Formula & Symmetry & Theory & Remark & MnB$_2$–WB$_2$ mixing energy (P6/mmm endmembers as reference) [meV per atom] \\
\hline
Mn$_3$WB$_8$ & Fmmm & r2SCAN meta-GGA & doubtful: the cell and its end members may not have kept one structure & -33.82 \\
MnWB4 & Immm & HISS & doubtful: the cell and its end members may not have kept one structure & -106.4 \\
MnW$_3$B$_8$ & Fmmm & MACE-MPA-0 (machine-learned potential) & not the ground state; doubtful: the cell and its end members may not have kept one structure & -36.25 \\